Simulation summary

nickel gallium silicide (Ni$_5$Ga$_2$Si) (#139), (100) slab, 3.6 Å film
functional: PBEsol
surface formation energy: 1.9 J m⁻²

Fe-Rh-Au-Ga compound FeRh$_4$AuGa$_2$ (#123)
functional: r2SCAN
remark: doubtful: it relaxed to a cell whose proportions differ from the given one's by over 8%
average volume per atom: 14 Å^3/atom

Zr-Ni-Cu-Al compound ZrNiCuAl (#164)
functional: rMS-RPBEl
near-Fermi-level density of states (DOS, window half-width ≈ 0.4 eV): 0.525 states/eV per atom

Sr3AuIn3Ge2 (P-62m)
functional: BLYP
near-Fermi-level density of states (DOS, window half-width ≈ 0.2 eV): 0.239 states/eV per atom